When Ti2ON2 in P1 is calculated with r²SCAN, the electron DOS mass m_de is 0.99 m_e, the effective conduction band density of states (300 K) is 2.5e+19 per cm³, the ΔE to next CB is 0.57 eV, the effective mass (holes) is 1.6 m_e, the density of states effective mass of holes is 3.3 m_e and the N_V (300 K) is 1.5e+20 per cm³.